monoclinic TiTeO5 (space group P21/c, monoclinic)
functional: DFT (r2SCAN)
energy of formation: -1.94 eV/atom

trigonal Ti2Mo2C3As2 (space group P-3m1, trigonal)
functional: DFT (r2SCAN)
energy of formation: -0.47 eV/atom

monoclinic NaSr3Fe8As8 (space group C2/m, monoclinic)
functional: DFT (r2SCAN)
energy of formation: -0.56 eV/atom

trigonal In2SbSeS (space group P-3m1, trigonal)
functional: r2SCAN+rVV10
energy of formation: -0.52 eV/atom

orthorhombic Bi2Se2S (space group Pnma, orthorhombic)
functional: r2SCAN+rVV10
energy of formation: -0.43 eV/atom

monoclinic SrBS2 (space group C2/m, monoclinic)
functional: DFT (r2SCAN)
energy of formation: -1.36 eV/atom

triclinic GdAg18Rh5F36 (space group P-1, triclinic)
functional: DFT (r2SCAN)
energy of formation: -1.62 eV/atom

tetragonal Fe2Be (space group I4/mcm, tetragonal)
functional: DFT (r2SCAN)
energy of formation: -0.06 eV/atom

Li2Sc2Hf5N8 (space group P-3m1)
functional: DFT (r2SCAN)
energy of formation: -1.83 eV/atom

rhombohedral V12O13 (space group R-3, rhombohedral)
functional: DFT (r2SCAN)
energy of formation: -2.33 eV/atom

tetragonal Ti2GeO6 (space group P42/mnm, tetragonal)
functional: DFT (r2SCAN)
energy of formation: -2.79 eV/atom

hexagonal Ba7Ga6C36 (space group P-62m, hexagonal)
functional: DFT (r2SCAN)
energy of formation: -0.19 eV/atom

orthorhombic RbV16S4 (space group Cmmm, orthorhombic)
functional: DFT (r2SCAN)
energy of formation: -0.47 eV/atom

tetragonal LaIr2Ga2 (space group P4/nmm, tetragonal)
functional: DFT (r2SCAN)
energy of formation: -0.82 eV/atom

cubic HoPt3 (space group Pm-3m, cubic)
functional: DFT (r2SCAN)
energy of formation: -1.12 eV/atom

Mg3Be8Al6Ge2N16 (space group C2/m)
functional: DFT (r2SCAN)
energy of formation: -1.14 eV/atom

cubic Ag6Al8S15 (space group F23, cubic)
functional: r2SCAN+rVV10
energy of formation: -0.81 eV/atom

SrPt (space group Fm-3m)
functional: DFT (r2SCAN)
energy of formation: -0.70 eV/atom

orthorhombic Li2SrSiO4 (space group Ama2, orthorhombic)
functional: hybrid DFT (HSE06)
energy of formation: -2.72 eV/atom

tetragonal RbMoO(PO4)Cl (space group P4/nmm, tetragonal)
functional: r2SCAN+U
energy of formation: -2.26 eV/atom

orthorhombic Ac3Cu4Si4 (space group Immm, orthorhombic)
functional: DFT (r2SCAN)
energy of formation: -0.53 eV/atom

hexagonal Cs2Th2As3 (space group P-6m2, hexagonal)
functional: rev-vdW-DF2
energy of formation: -0.92 eV/atom

hexagonal Zr4TlB7 (space group P-6m2, hexagonal)
functional: DFT (r2SCAN)
energy of formation: -0.92 eV/atom

orthorhombic CoRhSi (space group Pnma, orthorhombic)
functional: DFT (r2SCAN)
energy of formation: -0.55 eV/atom